Simulation summary

formula	space group	theory	result
SrCu(SO4)2	P-1	DFT (r2SCAN)	energy separation to the next valence band of the same spin 0.43 eV
MgRuGe4	I4/mcm	DFT (r2SCAN)	E_f -0.15 eV/atom
Ti4Ru7Sb6	Im-3m	hybrid DFT (HSE06)	calculated E_gap 0.00 eV
Li3Rh2Ga3	R3m	DFT (r2SCAN)	orbital-resolved DOS at EF for Rh 4d (eV⁻¹ per Rh atom) 0.55; orbital-resolved DOS at EF for Ga 4s (eV⁻¹ per Ga atom) 0.045; orbital-resolved DOS at EF for Ga 4p (eV⁻¹ per Ga atom) 0.42
α-NaHg	-	DFT (r2SCAN)	light transmittance τv of a 10 nm layer 72 %; width of the photon-energy range with hyperbolic dispersion 0.00 eV; average interband contribution to Im(ε) in the 800–2500 nm range 31
ScAgAu2Zn2	P-3m1	DFT (r2SCAN)	N(EF) 0.40 per eV per atom
BiCu3Co4O12	Im-3	r2SCAN+U shifted to the HSE06 gap	long-wavelength index of refraction 2.82; ε_inf 7.97; refractive index at 589 nm 3.20; energy at which direct absorption first reaches 1 per micrometre 2.16 eV; calculated blueshift of the absorption onset from the bandgap 0.42 eV; energy at which direct absorption first reaches 10 per micrometre 2.70 eV
FeCu3	P-6m2	DFT (r2SCAN)	μ0M 0.72 T; spin polarisation P(EF) -28 %
LaY2Al	P4/mmm	DFT (r2SCAN)	ħω_p (intraband, unscreened) 3.23 eV; lowest unscreened intraband plasma energy over electric-field directions 1.96 eV; lowest plasmon excitation energy 12.29 eV; plasmonic quality factor −ε1/ε2 at 633 nm 0.06; solar absorptance of an opaque sample 41 %; light transmittance τv of a 10 nm layer 21 %
TlV2Br6	C2/m	r2SCAN+U+rVV10	calculated band gap of the insulating spin channel 3.71 eV
Sr2FeHfO6	Fm-3m	r2SCAN+U	perceptual lightness L* 29; CIELAB a* (+ red, − green) 4; b* -18; C* (CIELAB color) 18
MgAl2Se4	P-42m	r2SCAN+rVV10	energy above the hull (EAH) 18 meV per atom; cohesive energy 4.01 eV/atom; calculated density 3.75 g/cm³